Computed values

formula & case & functional & remark & Ru-C bond length in the transition state (breaking bond) [Å] & magnitude of the imaginary frequency at the transition state in the rigid-slab approximation [cm-1] & total net Bader charge of the adsorbed species in the TS geometry [e] & zero-point energy correction to the forward activation energy [eV] \\
\hline
the reaction Ru(EtCp)(dmpd)* → Ru(EtCp)* + dmpd* on Ru(10-15) precovered with 5.9 NH per nm² & 1.69 nm² cell, dmpd: 2,4-dimethylpentadienyl & rev-vdW-DF2 & the layer rearranges into a higher form than its reference, and a lower one may exist; the search may have missed a lower arrangement of the layer & 3.23 & 30 & -0.44 & 0.00 \\
reaction Ru(Cp)* → Ru* + (Cp)* on Al/Ru-terminated RuAl(110) & - & rev-vdW-DF2 & a much lower path may exist; DFT didn't follow the whole path & 2.72 & 94 & -1.20 & -0.11 \\